DFT results

## trigonal Ge1 Mg4 O8 Si1 (space group #156)
mBJ results
harmonic average of the effective mass of holes over crystal directions: 4.445 mₑ

## monoclinic Hf1 S8 Ti2 Zr1 (space group #6), -3.6% isotropic strain within the (001) plane
GLLB-SC results
harmonic average of the effective mass of holes over crystal directions: 0.346 mₑ